Computed values

With DFT (PBE), we obtain for In3AsSb2 (space group Imm2) (uniaxial strain ∥ [100]: +0.75%) (remark: without LO-TO splitting) a highest phonon wavenumber at q = 0 (without LO–TO splitting) of 194 cm⁻¹.